{"formula": "amorphous InGaZnO4 of low density (5.53 g/cm³)", "case": "In atom (bonded to 6 O; 3.84 Å from the defect) at an O vacancy (charge 0; the missing O was bonded to 2 Ga and 3 Zn; nearest metals Zn at 1.7 Å, Ga at 1.7 Å, Ga at 2.3 Å, Zn at 2.4 Å and Zn at 2.5 Å)", "xc": "r2SCAN meta-GGA", "remark": "not checked against measurements; a learned potential made the glass; with the core hole its sign may differ", "initial-state In 1s core-level shift (CLS) from the mean In binding energy in the defect-free film [eV]": 0.21, "initial-state ΔBE(In 1s) vs. the same atom without the defect [eV]": 0.03}